DFT results

formula	space group	case	theory	vibrational energy ħω of P in the fixed host (lowest of three modes) [meV]	vibrational energy ħω of P in the fixed host (middle of three modes) [meV]	vibrational energy ħω of P in the fixed host (highest of three modes) [meV]
TiAl3 (titanium trialuminide)	I4/mmm	P bound to the Ti vacancy, P next to 3 Ti and 9 Al, one Al atom moved from its own site to a site of Ti	r2SCAN	21	33	34